* orthorhombic Ti₆Sc₂As₃P [Amm2, No. 38]: PET-OMAD-S (machine-learned potential) transverse speed of sound in a polycrystal 3.496 km/s, elastic Debye temperature 458.9 K
* Cs2KRbTe4Se2 [Cm]: PET-OMAD-S (machine-learned potential) (remark: doubtful: it relaxed to a cell whose proportions differ from the given one's by over 8%) transverse speed of sound in a polycrystal 1.219 km/s, elastic Debye temperature 120.4 K
* orthorhombic K₂Cs₂TeSe [Imma, No. 74]: r2SCAN transverse speed of sound in a polycrystal 1.236 km/s, elastic Debye temperature 116.9 K
* cubic Rh₄ScY₃Te₄ [P4̄3m, No. 215]: PBEsol transverse speed of sound in a polycrystal 2.553 km/s, elastic Debye temperature 304.3 K
* monoclinic Ga₅AlTi₉ [Cm, No. 8]: PET-OMat-S (machine-learned potential) transverse speed of sound in a polycrystal 2.680 km/s, elastic Debye temperature 353.5 K
* Ti2PtSiGe [Pmc21]: r2SCAN transverse speed of sound in a polycrystal 3.250 km/s, elastic Debye temperature 434.8 K
* monoclinic Zn₃Hg₂Se₂S₂Te [Pm, No. 6]: PET-OMAD-S (machine-learned potential) transverse speed of sound in a polycrystal 1.779 km/s, elastic Debye temperature 204.5 K
* cubic Ca₂RbCsH₆ [Fm3̄m, No. 225]: HSE06 transverse speed of sound in a polycrystal 2.757 km/s, elastic Debye temperature 338.3 K
* monoclinic GaSc₂Y₃Se₆ [Cm, No. 8]: MACE-MPA-0 (machine-learned potential) transverse speed of sound in a polycrystal 2.549 km/s, elastic Debye temperature 295.2 K
* orthorhombic W₂Nb₄SiGe₃ [Amm2, No. 38]: r2SCAN transverse speed of sound in a polycrystal 3.307 km/s, elastic Debye temperature 435.5 K
* orthorhombic HgZn₃SSeTe₂ [Fmm2, No. 42]: Stillinger-Weber (force field) transverse speed of sound in a polycrystal 2.063 km/s, elastic Debye temperature 232.4 K
* Ba3SrZr2S4Te4 [Amm2]: PET-OMat-S+D3(BJ) (machine-learned potential) transverse speed of sound in a polycrystal 2.027 km/s, elastic Debye temperature 216.1 K